We ran r²SCAN + SOC on electron transport in tetragonal Zn3BeTe4 (space group No. 121) and found that its Seebeck coefficient S at T = 600 K and doping concentration 1e+18 cm⁻³ is -600 μV/K, its Seebeck coefficient S at T = 600 K and doping concentration 1e+19 cm⁻³ is -405 μV/K, its Seebeck coefficient S at T = 600 K and doping concentration 1e+20 cm⁻³ is -231 μV/K and its Seebeck coefficient S at T = 600 K and doping concentration 1e+21 cm⁻³ is -105 μV/K.

We ran HSE06 + SOC on electron transport in orthorhombic BaSr2O3 (space group No. 71) and found that its Seebeck coefficient S at T = 600 K and doping concentration 1e+18 cm⁻³ is -598 μV/K, its Seebeck coefficient S at T = 600 K and doping concentration 1e+19 cm⁻³ is -401 μV/K, its Seebeck coefficient S at T = 600 K and doping concentration 1e+20 cm⁻³ is -214 μV/K and its Seebeck coefficient S at T = 600 K and doping concentration 1e+21 cm⁻³ is -67 μV/K.

We ran r²SCAN + SOC on electrons in LaYCu2O2S2 (space group P4mm) and found that its Seebeck coefficient S at T = 600 K and doping concentration 1e+18 cm⁻³ is -524 μV/K, its Seebeck coefficient S at T = 600 K and doping concentration 1e+19 cm⁻³ is -331 μV/K, its Seebeck coefficient S at T = 600 K and doping concentration 1e+20 cm⁻³ is -176 μV/K and its Seebeck coefficient S at T = 600 K and doping concentration 1e+21 cm⁻³ is -65 μV/K.

When electrons in W3MoSe8 (space group P-6m2) is calculated with HSE06 + SOC, the Seebeck coefficient S at T = 600 K and doping concentration 1e+18 cm⁻³ is -644 μV/K, the Seebeck coefficient S at T = 600 K and doping concentration 1e+19 cm⁻³ is -446 μV/K, the Seebeck coefficient S at T = 600 K and doping concentration 1e+20 cm⁻³ is -254 μV/K and the Seebeck coefficient S at T = 600 K and doping concentration 1e+21 cm⁻³ is -96 μV/K.

We ran HSE06 + SOC on electron transport in orthorhombic Ba2ZnSb2 (space group No. 72) and found that its Seebeck coefficient S at T = 600 K and doping concentration 1e+18 cm⁻³ is -506 μV/K, its Seebeck coefficient S at T = 600 K and doping concentration 1e+19 cm⁻³ is -404 μV/K, its Seebeck coefficient S at T = 600 K and doping concentration 1e+20 cm⁻³ is -218 μV/K and its Seebeck coefficient S at T = 600 K and doping concentration 1e+21 cm⁻³ is -83 μV/K.

When free holes in monoclinic Na3BS3 (space group No. 15) is calculated with HSE06 + SOC, the Seebeck coefficient S at T = 600 K and doping concentration 1e+18 cm⁻³ is 784 μV/K, the Seebeck coefficient S at T = 600 K and doping concentration 1e+19 cm⁻³ is 585 μV/K, the Seebeck coefficient S at T = 600 K and doping concentration 1e+20 cm⁻³ is 387 μV/K and the Seebeck coefficient S at T = 600 K and doping concentration 1e+21 cm⁻³ is 192 μV/K.

We ran HSE06 + SOC on free holes in rhombohedral Al2CO (space group No. 166) and found that its Seebeck coefficient S at T = 600 K and doping concentration 1e+18 cm⁻³ is 669 μV/K, its Seebeck coefficient S at T = 600 K and doping concentration 1e+19 cm⁻³ is 471 μV/K, its Seebeck coefficient S at T = 600 K and doping concentration 1e+20 cm⁻³ is 272 μV/K and its Seebeck coefficient S at T = 600 K and doping concentration 1e+21 cm⁻³ is 81 μV/K.

When free holes in triclinic Hf3ZrO8 (space group No. 1) is calculated with HSE06 + SOC, the Seebeck coefficient S at T = 600 K and doping concentration 1e+18 cm⁻³ is 760 μV/K, the Seebeck coefficient S at T = 600 K and doping concentration 1e+19 cm⁻³ is 562 μV/K, the Seebeck coefficient S at T = 600 K and doping concentration 1e+20 cm⁻³ is 367 μV/K and the Seebeck coefficient S at T = 600 K and doping concentration 1e+21 cm⁻³ is 193 μV/K.

We ran r²SCAN + SOC on free holes in orthorhombic Cd3ZnO4 (space group No. 65) (remark: The undoped crystal's own electrons and holes change the coefficient by 10 μV/K or more up to 10¹⁹ per cm³ at 300 K, up to 10²⁰ at 600 K and up to 10²⁰ at 900 K, and the second set's often at heavier doping and lower temperature too. Those values, of which some even have their sign reversed, hang on the gap, and on giving electrons and holes the same relaxation time. r2SCAN usually makes a gap too narrow. HSE06 gives these bands a gap of 0.92 eV) and found that its Seebeck coefficient S at T = 600 K and doping concentration 1e+18 cm⁻³ is -42 μV/K, its Seebeck coefficient S at T = 600 K and doping concentration 1e+19 cm⁻³ is 24 μV/K, its Seebeck coefficient S at T = 600 K and doping concentration 1e+20 cm⁻³ is 296 μV/K and its Seebeck coefficient S at T = 600 K and doping concentration 1e+21 cm⁻³ is 179 μV/K.

We ran HSE06 + SOC on free holes in rhombohedral Na8CeSi6O18 (space group No. 166) (remark: The holes are so heavy that they may hop rather than move in bands, which the calculation assumes) and found that its Seebeck coefficient S at T = 600 K and doping concentration 1e+18 cm⁻³ is 817 μV/K, its Seebeck coefficient S at T = 600 K and doping concentration 1e+19 cm⁻³ is 619 μV/K, its Seebeck coefficient S at T = 600 K and doping concentration 1e+20 cm⁻³ is 421 μV/K and its Seebeck coefficient S at T = 600 K and doping concentration 1e+21 cm⁻³ is 225 μV/K.

When electron transport in rhombohedral HgInPSe (space group No. 160) is calculated with HSE06 + SOC, the Seebeck coefficient S at T = 600 K and doping concentration 1e+18 cm⁻³ is -228 μV/K and the Seebeck coefficient S at T = 600 K and doping concentration 1e+19 cm⁻³ is -89 μV/K.

When free holes in cubic IrSbTe (space group No. 198) is calculated with r²SCAN + SOC (remark: The undoped crystal's own electrons and holes change the coefficient by 10 μV/K or more up to 10¹⁸ per cm³ at 900 K, and the second set's often at heavier doping and lower temperature too. Those values hang on the gap, and on giving electrons and holes the same relaxation time. r2SCAN usually makes a gap too narrow. HSE06 gives these bands a gap of 1.22 eV), the Seebeck coefficient S at T = 600 K and doping concentration 1e+18 cm⁻³ is 676 μV/K, the Seebeck coefficient S at T = 600 K and doping concentration 1e+19 cm⁻³ is 479 μV/K, the Seebeck coefficient S at T = 600 K and doping concentration 1e+20 cm⁻³ is 286 μV/K and the Seebeck coefficient S at T = 600 K and doping concentration 1e+21 cm⁻³ is 116 μV/K.

When free holes in orthorhombic BaY2ZnO5 (space group No. 62) is calculated with r²SCAN + SOC, the Seebeck coefficient S at T = 600 K and doping concentration 1e+18 cm⁻³ is 670 μV/K, the Seebeck coefficient S at T = 600 K and doping concentration 1e+19 cm⁻³ is 472 μV/K, the Seebeck coefficient S at T = 600 K and doping concentration 1e+20 cm⁻³ is 277 μV/K and the Seebeck coefficient S at T = 600 K and doping concentration 1e+21 cm⁻³ is 98 μV/K.

We ran HSE06 + SOC on electron transport in zinc-blende AlAs and found that its Seebeck coefficient S at T = 600 K and doping concentration 1e+18 cm⁻³ is -547 μV/K, its Seebeck coefficient S at T = 600 K and doping concentration 1e+19 cm⁻³ is -350 μV/K, its Seebeck coefficient S at T = 600 K and doping concentration 1e+20 cm⁻³ is -167 μV/K and its Seebeck coefficient S at T = 600 K and doping concentration 1e+21 cm⁻³ is -55 μV/K.

When electron transport in chalcopyrite CuAlSe2 is calculated with r²SCAN + SOC, the Seebeck coefficient S at T = 600 K and doping concentration 1e+18 cm⁻³ is -348 μV/K, the Seebeck coefficient S at T = 600 K and doping concentration 1e+19 cm⁻³ is -165 μV/K and the Seebeck coefficient S at T = 600 K and doping concentration 1e+20 cm⁻³ is -55 μV/K.

When electron transport in trigonal InSiS3 (space group No. 162) is calculated with r²SCAN + SOC, the Seebeck coefficient S at T = 600 K and doping concentration 1e+18 cm⁻³ is -406 μV/K, the Seebeck coefficient S at T = 600 K and doping concentration 1e+19 cm⁻³ is -220 μV/K, the Seebeck coefficient S at T = 600 K and doping concentration 1e+20 cm⁻³ is -116 μV/K and the Seebeck coefficient S at T = 600 K and doping concentration 1e+21 cm⁻³ is -77 μV/K.

We ran r²SCAN + SOC on free holes in orthorhombic SrSc2S4 (space group No. 62) and found that its Seebeck coefficient S at T = 600 K and doping concentration 1e+18 cm⁻³ is 599 μV/K, its Seebeck coefficient S at T = 600 K and doping concentration 1e+19 cm⁻³ is 402 μV/K, its Seebeck coefficient S at T = 600 K and doping concentration 1e+20 cm⁻³ is 216 μV/K and its Seebeck coefficient S at T = 600 K and doping concentration 1e+21 cm⁻³ is 90 μV/K.

When free holes in orthorhombic CaAg2GeSe4 (space group No. 23) is calculated with HSE06 + SOC, the Seebeck coefficient S at T = 600 K and doping concentration 1e+18 cm⁻³ is 459 μV/K, the Seebeck coefficient S at T = 600 K and doping concentration 1e+19 cm⁻³ is 267 μV/K and the Seebeck coefficient S at T = 600 K and doping concentration 1e+20 cm⁻³ is 104 μV/K.

When holes in Na3TlO2 (space group Pnma) is calculated with HSE06 + SOC, the Seebeck coefficient S at T = 600 K and doping concentration 1e+18 cm⁻³ is 758 μV/K, the Seebeck coefficient S at T = 600 K and doping concentration 1e+19 cm⁻³ is 559 μV/K, the Seebeck coefficient S at T = 600 K and doping concentration 1e+20 cm⁻³ is 361 μV/K and the Seebeck coefficient S at T = 600 K and doping concentration 1e+21 cm⁻³ is 164 μV/K.

When electron transport in triclinic C14H26N2O12Zn (space group No. 2) is calculated with r²SCAN + SOC (remark: The electrons are so heavy that they may hop rather than move in bands, which the calculation assumes), the Seebeck coefficient S at T = 600 K and doping concentration 1e+18 cm⁻³ is -731 μV/K, the Seebeck coefficient S at T = 600 K and doping concentration 1e+19 cm⁻³ is -532 μV/K, the Seebeck coefficient S at T = 600 K and doping concentration 1e+20 cm⁻³ is -333 μV/K and the Seebeck coefficient S at T = 600 K and doping concentration 1e+21 cm⁻³ is -119 μV/K.

When electrons in K2HgO2 (space group I4/mmm) is calculated with r²SCAN + SOC, the Seebeck coefficient S at T = 600 K and doping concentration 1e+18 cm⁻³ is -698 μV/K, the Seebeck coefficient S at T = 600 K and doping concentration 1e+19 cm⁻³ is -500 μV/K, the Seebeck coefficient S at T = 600 K and doping concentration 1e+20 cm⁻³ is -302 μV/K and the Seebeck coefficient S at T = 600 K and doping concentration 1e+21 cm⁻³ is -110 μV/K.

We ran r²SCAN + SOC on free holes in monoclinic Pb3ZrTi2O9 (space group No. 8) and found that its Seebeck coefficient S at T = 600 K and doping concentration 1e+18 cm⁻³ is 590 μV/K, its Seebeck coefficient S at T = 600 K and doping concentration 1e+19 cm⁻³ is 392 μV/K, its Seebeck coefficient S at T = 600 K and doping concentration 1e+20 cm⁻³ is 202 μV/K and its Seebeck coefficient S at T = 600 K and doping concentration 1e+21 cm⁻³ is 57 μV/K.

When holes in BaCdS2 (space group Pnma) is calculated with HSE06 + SOC, the Seebeck coefficient S at T = 600 K and doping concentration 1e+18 cm⁻³ is 691 μV/K, the Seebeck coefficient S at T = 600 K and doping concentration 1e+19 cm⁻³ is 493 μV/K, the Seebeck coefficient S at T = 600 K and doping concentration 1e+20 cm⁻³ is 297 μV/K and the Seebeck coefficient S at T = 600 K and doping concentration 1e+21 cm⁻³ is 107 μV/K.

When electrons in C2H5KN3O3PS2 (space group P-1) is calculated with HSE06 + SOC (remark: The electrons are so heavy that they may hop rather than move in bands, which the calculation assumes), the Seebeck coefficient S at T = 600 K and doping concentration 1e+18 cm⁻³ is -726 μV/K, the Seebeck coefficient S at T = 600 K and doping concentration 1e+19 cm⁻³ is -527 μV/K, the Seebeck coefficient S at T = 600 K and doping concentration 1e+20 cm⁻³ is -329 μV/K and the Seebeck coefficient S at T = 600 K and doping concentration 1e+21 cm⁻³ is -129 μV/K.